DFT results

formula & case & theory & remark & C_Q (e²qQ/h) of ¹⁷O [MHz] \\
\hline
a-InGaZnO$_4$ model prepared by cooling at 3 K/ps & O atom (bonded to 1 In, 1 Ga and 1 Zn; 3.00 Å from the defect) at an O vacancy (charge +2; the missing O was bonded to 2 In and 1 Ga; nearest metals In at 2.5 Å, In at 2.6 Å, Ga at 2.6 Å, Ga at 3.2 Å and Zn at 3.2 Å) & HSE06 on r2SCAN geometries & such values missed their lab check; a learned potential made the glass & 6.31 \\